- KCoPt₃O₈ (space group Cm), nonmagnetic calculation: r2SCAN volume 11.5 Å³ per atom
- Cs₄Ag₃F₁₂ (space group Im3̄): PBE volume 21.2 Å³ per atom
- MoP₃S₂ (space group P3̄m1): r2SCAN+rVV10 volume 19.6 Å³ per atom
- LiCuO₂ (space group C2/m): r2SCANh volume 9.2 Å³ per atom